At the r²SCAN+rVV10 level, an isolated Ni adatom on monolayer MoS₂ under 3% biaxial tensile strain shows a nearest-neighbor S distance at the lowest-energy site of 2.12 Å, a height above the topmost atom of the clean surface at the most stable adsorption site of 0.93 Å, a Bader charge q in the most favorable site of 0.42 e and an adatom local spin magnetic moment, magnitude, by Hirshfeld analysis at the energetically most favourable site of 0.00 μ_B. At the r²SCAN+rVV10 level, a single Pb adatom on monolayer 1T-ZrS2 (remark: may depend on the cell and k-mesh) shows a shortest distance to an S atom at the transition state of the lowest-barrier hop of 2.60 Å, a vertical distance above the clean surface's outermost atom at the saddle of the minimum-barrier hop of 1.73 Å, a Bader charge at the transition state for the most favourable hop of 1.09 e and an absolute Hirshfeld spin moment of the adatom at the saddle point of the easiest hop of 0.00 μ_B. According to r²SCAN+rVV10, a lone O adatom on an octahedrally coordinated (1T) HfS₂ monolayer (remark: the adatom is metastable, as it's lower once it enters or rearranges the surface) has a nearest-neighbor S distance at the lowest-energy site of 1.71 Å, a height above the topmost atom of the clean surface at the most stable adsorption site of -0.26 Å, a Bader charge q in the most favorable site of -1.21 e and an adatom local spin magnetic moment, magnitude, by Hirshfeld analysis at the energetically most favourable site of 0.00 μ_B.